Within r2SCAN, C14H10Br2 (space group #14) (at 0.5 GPa) is found to have a computed E_gap of 3.71 eV.